First-principles data

[PBEsol] LuLaP2 (P4/mmm, tetragonal), P2/m order with 67% unlike pairs: electronic DOS in a window of about ±0.4 eV centered on the Fermi energy = 0.170 states/eV per atom, total energy with respect to the R-3m-ordered phase = 73.94 meV per atom
[optB88-vdW] TiNiSi-type CoMnSi, +3% biaxial strain in the (001) plane, other dimensions held: electronic DOS in a window of about ±0.4 eV centered on the Fermi energy = 0.657 states/eV per atom, spin polarisation in the vicinity of the Fermi level = -26.05 %, maximum atom-resolved spin moment = 3.026 μ_B [expt.: unstrained CoMnSi (TiNiSi type, Pnma): ordered moment = 3 μB (for Mn, approximate)]
[PBEsol] CrRb2Cl2Br2 (I4/mmm, tetragonal), spins alternating (110) planes: electronic DOS in a window of about ±0.4 eV centered on the Fermi energy = 0.364 states/eV per atom, maximum atom-resolved spin moment = 3.479 μ_B, ΔE vs. ferromagnetic start = 269.3 meV per Cr atom
[rVV10] C8H8Sb2Se2 (C2/c, monoclinic), at 3 GPa: electronic DOS in a window of about ±0.4 eV centered on the Fermi energy = 0.172 states/eV per atom
[LDA] Ti6NbAl5 (P2/m), +3% shear strain between [100] and [010]: electronic DOS in a window of about ±0.4 eV centered on the Fermi energy = 0.863 states/eV per atom
[r²SCAN+rVV10] Mo2CrO8 (P-3m1, trigonal), on the lattice of WMo2O8: electronic DOS in a window of about ±0.4 eV centered on the Fermi energy = 0.308 states/eV per atom, spin polarisation in the vicinity of the Fermi level = 99.17 %, maximum atom-resolved spin moment = 2.060 μ_B
[MS-PBEl] ZrNbTi2V2Ru2 (P-4m2): electronic DOS in a window of about ±0.4 eV centered on the Fermi energy = 0.816 states/eV per atom, maximum atom-resolved spin moment = 1.827 μ_B
[HSEsol+SOC] La4FeCuCo2Ge8 (Cm), at 2.5 GPa: electronic DOS in a window of about ±0.4 eV centered on the Fermi energy = 0.314 states/eV per atom
[r²SCAN+rVV10] Sn5Se6 (R-3m, rhombohedral), on the lattice of Sn5Te6: electronic DOS in a window of about ±0.4 eV centered on the Fermi energy = 0.469 states/eV per atom
[PBEsol] Y4ZnPdAu2Al8 (Cm), -1.5% uniaxial strain along [001]: electronic DOS in a window of about ±0.4 eV centered on the Fermi energy = 0.367 states/eV per atom, total energy per atom referenced to zero strain = 2.068 meV per atom, uniaxial stress (tension positive) = -2.417 GPa
[r²SCAN+SOC] Bi3Pd8Sr4Sb (Fmm2, orthorhombic), +1.5% biaxial strain in the (010) plane: electronic DOS in a window of about ±0.4 eV centered on the Fermi energy = 0.446 states/eV per atom
[HSE06] AlTa2W8 (C2/m): electronic DOS in a window of about ±0.4 eV centered on the Fermi energy = 0.438 states/eV per atom
[rVV10] Sn4SeS5Te2 (P1): electronic DOS in a window of about ±0.4 eV centered on the Fermi energy = 0.247 states/eV per atom
[HISS+SOC] GaMnHf4 (P4/mcc, tetragonal): electronic DOS in a window of about ±0.4 eV centered on the Fermi energy = 0.717 states/eV per atom
[r²SCAN-L] Ga3Lu (I4/mmm, tetragonal): electronic DOS in a window of about ±0.4 eV centered on the Fermi energy = 0.460 states/eV per atom
[optB88-vdW] Ta2FeBa3O9 (P-3m1, trigonal), +3% biaxial strain in the (0001) plane: electronic DOS in a window of about ±0.4 eV centered on the Fermi energy = 0.211 states/eV per atom, spin polarisation in the vicinity of the Fermi level = -100 %, maximum atom-resolved spin moment = 3.602 μ_B
[HSE06] AlGa4Ir (I4/mcm, tetragonal): electronic DOS in a window of about ±0.4 eV centered on the Fermi energy = 0.275 states/eV per atom, isotropic shear modulus μ (Hill approximation) = 41.98 GPa, E_VRH = 111.8 GPa, elastic stiffness coefficient c11 = 173.4 GPa, elastic stiffness coefficient c12 = 51.60 GPa, elastic stiffness coefficient c13 = 75.53 GPa
[r2SCAN] ScRhGa (Pnma), on the lattice of ScRhSi: electronic DOS in a window of about ±0.4 eV centered on the Fermi energy = 0.592 states/eV per atom
[r2SCAN] Mn2RuGa (P4/mmm): electronic DOS in a window of about ±0.4 eV centered on the Fermi energy = 0.480 states/eV per atom, maximum atom-resolved spin moment = 3.602 μ_B
[HSE06] PbZnCu2Te4 (Aem2, orthorhombic), on the lattice of Cu2ZnGeTe4: electronic DOS in a window of about ±0.4 eV centered on the Fermi energy = 0.254 states/eV per atom
[PBEsol] Ni8As2P (C2/m, monoclinic), +1.6% biaxial strain in the (001) plane: electronic DOS in a window of about ±0.4 eV centered on the Fermi energy = 0.559 states/eV per atom, total energy per atom referenced to zero strain = 3.914 meV per atom, average of the two in-plane principal stresses (tension taken as positive) = 3.346 GPa
[LDA] Ga2AlHf6N3 (C2/m, monoclinic): electronic DOS in a window of about ±0.4 eV centered on the Fermi energy = 0.341 states/eV per atom
[LAK] SrRh6Sn3As (P-6m2): electronic DOS in a window of about ±0.4 eV centered on the Fermi energy = 0.414 states/eV per atom
[r2SCAN] Ta2MoWSi2C6 (Cm), +2.4% biaxial strain in the (001) plane: electronic DOS in a window of about ±0.4 eV centered on the Fermi energy = 0.397 states/eV per atom, total energy per atom referenced to zero strain = 16.02 meV per atom, average of the two in-plane principal stresses (tension taken as positive) = 8.507 GPa